Computed values

8H-silicon carbide, Al-for-Si substitution / the study of a defect (r²SCAN, against HSE06's band edges, with one trapped carrier's self-interaction removed) / defect's formation energy in mid-gap, under the growth that favours it: 0.85 eV
Pt2Al3 (P-3m1), (11-20) surface / r²SCAN+rVV10 / surface energy: 1.81 J/m²
La6CoPb2 (Amm2), (122) surface / r²SCAN / surface energy: 0.72 J/m²
Na2Zn3 (R-3m, #166) / r²SCAN / net moment: 0.00 μB per atom
Ge5Te6 (C2/m, #12) / r²SCAN / bulk modulus: 27 GPa
SnIrSe (P2_1, #4) / r²SCAN / energy of formation: -0.45 eV per atom
Pt3TlAs (P4/nmm), (101) surface, slab: large / r²SCAN / adsorption energy of OH by r2SCAN: 0.36 eV / adsorption energy of OOH by r2SCAN: 3.46 eV / adsorption energy of OH less that of OOH by r2SCAN: -3.103 eV
Co11AuGa24 (I4/mmm, #139) / r²SCAN / volume: 15.0 Å³ per atom
LuPdAl (P-62m, #189) / r²SCAN / energy of formation: -0.90 eV per atom
ilmenite-type MgGeO3 (R-3) / r²SCAN, averaged at 300 K, over all directions / mean hole mass: 3.52 mₑ
Ra3Sn2O7 (I4/mmm, #139) / r²SCAN / density: 8.74 g/cm³ / energy above competing phases: -1 meV/atom / cohesive energy: 5.01 eV/atom
Hf20VAg3Sn12 (P-31m) / r²SCAN / volume: 20.8 Å³ per atom